DFT results

When monoclinic Pd<sub>6</sub>LuCaGe [P2<sub>1</sub>/m] is calculated with r2SCAN, the lowest zone-center optical phonon frequency is 52 cm⁻¹ and the frequency of the highest optical mode at q = 0 neglecting LO–TO splitting is 294 cm⁻¹.

We ran r2SCAN+D4 on orthorhombic Pt<sub>3</sub>S<sub>2</sub>Cl<sub>2</sub> [Immm] and found that its lowest zone-center optical phonon frequency is 32 cm⁻¹ and its frequency of the highest optical mode at q = 0 neglecting LO–TO splitting is 501 cm⁻¹.

We ran r2SCAN+rVV10 on SrCaCu4S4 [P-3m1] and found that its lowest zone-center optical phonon frequency is 32 cm⁻¹ and its highest optical phonon frequency for q → 0 including the nonanalytic term is 345 cm⁻¹.

When trigonal Ti<sub>3</sub>S<sub>2</sub>Br<sub>6</sub> [P-3m1] is calculated with r2SCAN+rVV10, the lowest zone-center optical phonon frequency is 59 cm⁻¹ and the frequency of the highest optical mode at q = 0 neglecting LO–TO splitting is 370 cm⁻¹.

When orthorhombic BOF [Pmn2<sub>1</sub>] is calculated with r2SCAN+D4, the lowest zone-center optical phonon frequency is 200 cm⁻¹ and the highest optical phonon frequency for q → 0 including the nonanalytic term is 1440 cm⁻¹.

When AlPO4-34 [R-3] is calculated with r2SCAN+rVV10, the lowest zone-center optical phonon frequency is 36 cm⁻¹ and the highest optical phonon frequency for q → 0 including the nonanalytic term is 1256 cm⁻¹.

We ran r2SCAN+rVV10 on tetragonal ZnNaP [P4/nmm] and found that its lowest zone-center optical phonon frequency is 118 cm⁻¹ and its highest optical phonon frequency for q → 0 including the nonanalytic term is 326 cm⁻¹.

When monoclinic Cu<sub>3</sub>NaS<sub>2</sub> [C2/m] is calculated with r2SCAN+rVV10, the lowest zone-center optical phonon frequency is 21 cm⁻¹ and the highest optical phonon frequency for q → 0 including the nonanalytic term is 331 cm⁻¹.

When rhombohedral MgCN<sub>2</sub> [R-3m] is calculated with r2SCAN+rVV10, the lowest zone-center optical phonon frequency is 263 cm⁻¹ and the highest optical phonon frequency for q → 0 including the nonanalytic term is 2286 cm⁻¹.

When monoclinic (C<sub>2</sub>H<sub>8</sub>N)<sub>2</sub>(Br<sub>2</sub>)Br<sub>2</sub> [C2/m] is calculated with r2SCAN+rVV10, the lowest zone-center optical phonon frequency is 44 cm⁻¹ and the highest optical phonon frequency for q → 0 including the nonanalytic term is 3179 cm⁻¹.

When monoclinic AlCoSb<sub>2</sub>Se<sub>6</sub> [P2<sub>1</sub>/m] is calculated with r2SCAN+rVV10, the lowest zone-center optical phonon frequency is 30 cm⁻¹ and the highest optical phonon frequency for q → 0 including the nonanalytic term is 344 cm⁻¹.